formula	space group	method	cell parameter a [Å]	b lattice parameter [Å]	lattice parameter c [Å]
orthorhombic La2PtNi4Sb3	C222	r2SCAN	6.188	6.191	10.15